manganese aluminum germanide(100) [Pnma] (film thickness 12.4 Å) was studied in r2SCAN+rVV10, where its workfunction equals 4.39 eV.

Within r²SCAN, the (0001) surface of MoGe2 [P6222] (11.2 Å film) is found to have a workfunction of 4.31 eV.

Within GGA-PBEsol, a thin film exposing the (100) face of LuSn<sub>2</sub>Zn (thickness ≈ 8 Å, Y substituted for the outermost Lu) is found to have a workfunction of 3.84 eV.

Within r2SCAN+rVV10, RuUB4 (010) [Cmmm, no. 65] (9.3 Å film) is found to have a workfunction of 3.23 eV.

Within GGA-PBEsol, AlIr<sub>2</sub>SbTa<sub>2</sub>(110) [I-42d] (film thickness 6.4 Å) is found to have a workfunction of 4.43 eV.

Within HSE, the (100) surface of YRh2GaSi [P4/nmm] (6.1 Å film) is found to have a workfunction of 4.10 eV.

A (100) film of RuAl8 (about 13 Å thick ({110} on the underlying cubic axes)) was studied in r²SCAN, where its workfunction equals 3.95 eV.

Within GGA-PBEsol, NbTi<sub>8</sub>(110) [I4/mmm] (film thickness 12.3 Å) is found to have a workfunction of 4.27 eV.

The (100) surface of Ir3Co [I4/mmm] (7.5 Å film) was studied in mBEEF, where its workfunction equals 5.40 eV.

Within HSE, As<sub>2</sub>IrLa(11-20) [R-3m] (film thickness 8.1 Å) is found to have a workfunction of 3.93 eV.

A (100) film of BaMgIn3 (about 7 Å thick, with Tl for the outermost In) was studied in GGA-PBEsol, where its workfunction equals 3.73 eV.

AgGa<sub>2</sub>La<sub>8</sub>(100) [C2/m] (film thickness 18.1 Å) was studied in r2SCAN+SOC, where its workfunction equals 2.87 eV.